CuRu4Ta3 [#47]
functional: HISS+SOC
theoretical band gap: 0.0 eV

La3GaC [Pm-3m], on the lattice of Gd3GaC
functional: r2SCAN
remark: without LO-TO splitting
highest Γ-point phonon frequency: 181 cm^-1

WGa3 [Pmm2]
functional: r2SCAN
E_f: 0.2 eV atom⁻¹

CsRbIn2I6 [Cm]
functional: PET-OMAD-S+D3(BJ) (machine-learned potential)
compression modulus: 9 GPa